DFT results

Crystal; Symmetry; Case; Functional; Remark; Substitution energy E_sub [eV]
HfNbC2; #123; Zr at the Hf position, site fraction 1/8; DFT-PBEsol; -; 0.2
Zr4CdAlC2; #187; Sn at the Al position, 1-in-4 doping, with -0.75% equibiaxial strain parallel to (0001); vdW-DF-cx; doubtful: it includes the strain energy of another functional's geometry; -1.0